With r2SCAN+rVV10, we obtain for PtTa2Te6 [#12] an electronic DOS in a window of about ±0.4 eV centered on the Fermi energy of 0.249 states/eV per atom, a Hill-averaged shear modulus G_H of 14.06 GPa, an E_VRH of 36.90 GPa and a Hill-averaged Poisson ratio of 0.312. With DFT (r2SCAN), we obtain for a lead atom occupying a silver lattice site in AgNiTe2 [#166] (substitution level 1/7) an electronic DOS in a window of about ±0.4 eV centered on the Fermi energy of 0.566 states/eV per atom. Calculations on a neutral nitrogen vacancy (site 1 of 3) in VW5N6 [#187] (simulation box of 48 atoms) with r2SCAN+SOC yield an electronic DOS in a window of about ±0.4 eV centered on the Fermi energy of 0.442 states/eV per atom. Calculations on a neutral Ga vacancy (4-fold site) in Ba2Sr3InGa5 [P-6m2] (33-atom cell) with DFT (PBEsol) yield an electronic DOS in a window of about ±0.4 eV centered on the Fermi energy of 0.616 states/eV per atom. With DFT (PBEsol), we obtain for TiMoSi [#62] an electronic DOS in a window of about ±0.4 eV centered on the Fermi energy of 0.520 states/eV per atom. Calculations on ZrIrP [#62] with HISS yield an electronic DOS in a window of about ±0.4 eV centered on the Fermi energy of 0.137 states/eV per atom. Calculations on an osmium atom occupying an iridium lattice site in CaIrO4 [#14] (substitution level 1/4) with DFT (PBEsol) yield an electronic DOS in a window of about ±0.4 eV centered on the Fermi energy of 0.594 states/eV per atom. With BEEF-vdW, we obtain for Hf2GaSi2 [#12] an electronic DOS in a window of about ±0.4 eV centered on the Fermi energy of 0.413 states/eV per atom. Calculations on K3ZnF6 [#2] with PBEsol+D3(BJ)+U yield an electronic DOS in a window of about ±0.4 eV centered on the Fermi energy of 1.489 states/eV per atom. With BLYP, we obtain for SrScPt2In [#119] an electronic DOS in a window of about ±0.4 eV centered on the Fermi energy of 0.689 states/eV per atom. With BEEF-vdW, we obtain for NiPtCu6 [P4/mmm] an electronic DOS in a window of about ±0.4 eV centered on the Fermi energy of 0.586 states/eV per atom. Calculations on Sc2C [#164] with hybrid DFT (HSE06) yield an electronic DOS in a window of about ±0.4 eV centered on the Fermi energy of 0.547 states/eV per atom. Calculations on Nb2RuIr3 [#10] with DFT (r2SCAN) yield an electronic DOS in a window of about ±0.4 eV centered on the Fermi energy of 0.485 states/eV per atom. With EV93, we obtain for a copper atom occupying an aluminum lattice site in Fe3Al [#225] (substitution level 1/8) an electronic DOS in a window of about ±0.4 eV centered on the Fermi energy of 0.885 states/eV per atom, a spin polarisation near the Fermi level of -43.64 %, a total spin moment m_s of the cell of 50.04 μB and a highest spin moment of any atom of 2.371 μB. Calculations on a neutral vanadium vacancy (next to 4 Ti and 4 V) in TiV3 [#225] (simulation box of 32 atoms) with SCAN yield an electronic DOS in a window of about ±0.4 eV centered on the Fermi energy of 1.504 states/eV per atom. Calculations on an indium atom occupying a nickel lattice site in ZrNi2Si2 [#139] (substitution level 1/10) with DFT (r2SCAN) yield an electronic DOS in a window of about ±0.4 eV centered on the Fermi energy of 0.457 states/eV per atom. Calculations on a nickel atom occupying a copper lattice site in La2Pd3CuAl4 [#115] (substitution level 1/4) with BEEF-vdW yield an electronic DOS in a window of about ±0.4 eV centered on the Fermi energy of 0.733 states/eV per atom. Calculations on Pd4Ni2Si7Ge [#8] with DFT (r2SCAN) yield an electronic DOS in a window of about ±0.4 eV centered on the Fermi energy of 0.304 states/eV per atom. With GAM, we obtain for Y4HfC4N [#87] an electronic DOS in a window of about ±0.4 eV centered on the Fermi energy of 0.608 states/eV per atom and a ΔE_mix vs. I4/m Y4HfN5 and I4/m Y4HfC5 of 7.706 meV/atom. With hybrid DFT (HSE06), we obtain for LaZnIn [#157] an electronic DOS in a window of about ±0.4 eV centered on the Fermi energy of 0.522 states/eV per atom. Calculations on an arsenic atom occupying an oxygen lattice site (2-fold site) in PdHgRh2O6 [#65] (substitution level 1/18) with DFT (PBEsol) yield an electronic DOS in a window of about ±0.4 eV centered on the Fermi energy of 0.627 states/eV per atom. Calculations on a zirconium atom occupying a tantalum lattice site in TaNbMo2 [#123] (substitution level 1/8) with hybrid DFT (HSE06) yield an electronic DOS in a window of about ±0.4 eV centered on the Fermi energy of 0.630 states/eV per atom. Calculations on Sb substituting for Sn in La5AuSn2 [Pbam] (1 in 8) with hybrid DFT (HSE06) yield an electronic DOS in a window of about ±0.4 eV centered on the Fermi energy of 0.742 states/eV per atom. Calculations on a neutral Rh-on-Si antisite in NbRh5Si [P4/mmm] (28-atom cell) with DFT (PBEsol) yield an electronic DOS in a window of about ±0.4 eV centered on the Fermi energy of 0.899 states/eV per atom.